Simulation summary

compound	symmetry	system	functional	remark	result
monoclinic hafnium oxide	P2_1/c, No. 14	Re-on-Hf substitution (Re_Hf), overall spin moment 3 μB when the defect charge is -2, 2 μB when it is -3, metastable arrangement when it is -3	HISS	one charge is never the lowest (negative U); the spin is unsure; the host also self-traps holes; such values missed their lab check	vertical luminescence energy for valence-band hole capture, initial defect charge -3 5.40 eV
polar orthorhombic (Pca21) HfO2 with Mg on 3.12% of the cation sites and compensating vacancies on 1.56% of the O sites	-	film orientation (001), biaxial strain +3%, alloy model: one Hf31MgO63 SQS, domain state: single, tensor axes: 1 = long axis, 3 = P direction from the fluorite reference	PBEsol	not checked against measurements	C44 75 GPa; C55 43 GPa; C66 86 GPa
gas-phase dissociative electron attachment e⁻ + acnac → CH3NCCHC(O)CH3 + CH3⁻	-	parent molecule: the neutral radical of the 4-methylamino-3-penten-2-onato ligand	CCSD(T)//ωB97X-D3(BJ)	not checked against measurements	thermodynamic energy threshold E_thr at 0 K 1.54 eV
hydrogenated amorphous silicon nitride (SiN:H) with 20% H (modelled as Si44N62H26)	-	reaction Si-N + H2O → Si-OH + H-N of one molecule with one Si-N bond, at one 1.76 Å bond picked as typical, with the attacked Si bonded to 4 N, and the leaving N to 3 Si at angles of 120° and 122° to the bond	r²SCAN on r²SCAN+rVV10 geometries	the same calculation in r2SCAN+rVV10 missed its lab check on reaction energies; the glass is a bond-switching model; other bonds change too; the attacked bond doesn't fully break	energy of the product minus that of the free molecule plus the empty glass 1.58 eV
amorphous Al2O3/amorphous Si3N4 heterostructure	-	model's 2 Al atoms bonded to three N and one O in the amorphous Al2O3 in a stack	PBEsol on HSE06 geometries	atoms' shifts narrowly missed their lab check; one small model of the interface; the frozen core made Al's shifts 12% off in test molecules	mean Al 2p chemical shift (initial state) from the average binding energy in the bulk-like region of the amorphous Al2O3 -0.75 eV; min ΔE_B(Al 2p, initial state) relative to the amorphous Al2O3 interior mean -1.19 eV; highest initial-state Al 2p binding energy shift with respect to the average inside the a-Al2O3 -0.31 eV
the reaction Mo(EtCp)2* + O* → Mo(cyclo[C(CHCH3)CHCHCHCH])(EtCp)* + OH* on Mo(110)	-	-	r²SCAN+rVV10//rev-vdW-DF2	this method puts whole depositions too far uphill	reaction energy with each species adsorbed separately 0.55 eV
La-doped layered hexagonal GaN (16.7% of cation sites, layers held flat)	-	zero stress, one Ga40La8N48 special quasirandom structure (SQS)	r²SCAN+rVV10	-	cell volume per cation 25.70 Å^3; c/a lattice parameter ratio 1.458
bare monoclinic ZrO2(-111)	-	surface O atom (bonded to 2 Zr, and to Al of the adsorbate; 0.1 Å above the adsorbate-free surface's top heavy atom; one of 2 alike) beside reacted AlCl3 (split into AlCl2 (on O and Zr) and Cl (on Zr)), coverage 0.75 per nm²	r²SCAN ΔSCF on r²SCAN+rVV10 geometries	its lab check passed, but had no case like this; other products may be lower	E_B(O 1s) (adsorbate-free surface E_vac = 0, calibrated to one experimental line) 535.40 eV; oxygen 1s core-electron binding energy shift (ΔCEBE) from the same level in the substrate 0.26 eV; O 1s XPS shift due to initial-state effects, measured from the substrate's own peak -0.24 eV; final-state relaxation term in BE(O 1s) − BE(substrate O 1s) 0.50 eV
amorphous mixed oxide of indium, gallium and zinc in the atomic proportions 1:1:2	-	Zn atom (bonded to 3 O and 2 H; to 4 O without the defect; 1.91 Å from the defect) at an O vacancy holding two H (charge 0; as two H on metals; the missing O was bonded to 1 In, 1 Ga and 2 Zn; nearest metals In at 1.9 Å, Zn at 2.4 Å, Zn at 2.4 Å, Ga at 2.7 Å and Zn at 3.4 Å)	HSE06 on r²SCAN geometries	such values missed their lab check; a learned potential made the glass; includes a lasting rearrangement of the glass	zinc-67 quadrupolar coupling C_Q -29.5 MHz
polar orthorhombic (Pca21) Hf0.5Zr0.5O2 with Ge on 3.12% of the cation sites and Ti on 3.12% of the cation sites	-	fully relaxed (zero stress), one Hf15Zr15GeTiO64 SQS realization, single ferroelectric domain, Voigt axes 1 ∥ long lattice vector and 3 ∥ P counted from fluorite	PBEsol	not checked against measurements	piezoelectric coefficient e33 -1.74 C/m²; piezoelectric coefficient e31 -2.43 C/m²; piezoelectric coefficient e32 -1.93 C/m²; piezoelectric coefficient e15 -0.45 C/m²; piezoelectric coefficient e24 0.83 C/m²
amorphous SiO2 with 4.1 OH per nm²	-	reaction [C2H3O2]* + Ru(dmpd)2 → dmpd* + [C2H3O2]Ru(dmpd) (Ru(dmpd)2 = bis(2,4-dimethylpentadienyl)ruthenium) at a full inhibitor layer of acetic acid (bound by AcOH + OH* → C2H3O2* + H2O; 3.4 per nm²), 1.45 nm² cell	ωB97M-V//r²SCAN+rVV10	not checked against measurements; one patch of a glass that a learned potential made; the slab has a lower form	ΔE_rxn (separated reactants → separated products) 1.65 eV
the gas-phase reaction SeH(SMe) → SeH + SMe	-	-	PBE0-D3(BJ)	-	Se-L bond length in the reactant (L = leaving ligand, bound through S) 2.180 Å; total WMBO to the leaving ligand 1.02; relaxed force constant of the breaking bond 236 N/m; q_Bader(leaving ligand) in the reactant -0.09 e; unrelaxed electronic dissociation energy 256 kJ/mol
MoSi2	I4/mmm	Si migration by the vacancy mechanism, self-diffusion	r2SCAN	-	relaxation volume in the lowest-energy state -2.7 Å^3; relaxation volume ΔV_rel at the transition state -1.0 Å^3
wurtzite GaN with Nd on 25% of the cation sites	-	stress-free, one quasi-random Ga36Nd12N48 cell	r²SCAN+rVV10	-	mean net Bader charge of Ga 1.62 e; mean net Bader charge of Nd 1.88 e; mean net Bader charge of N -1.68 e
antipolar orthorhombic (Pbca) Hf0.5Zr0.5O2 with C on 12.5% of the cation sites	-	stress-free, one quasi-random Hf14Zr14C4O64 cell	HSE06 on r²SCAN+rVV10 geometries	not checked against measurements	ΔE relative to the polar Pca2_1 phase -14.1 meV per formula unit
homogeneous gas-phase silylation step TaF5 + Si2H6 → Ta(SiH3)F4 + SiH3F	-	-	ωB97M-V//ωB97X-D3(BJ)	-	Eckart tunnelling factor κ at 100 °C for the highest TS 1; Eckart tunnelling factor κ at 200 °C for the highest TS 1; Eckart tunnelling factor κ at 300 °C for the highest TS 1; Eckart tunnelling factor κ at 400 °C for the highest TS 1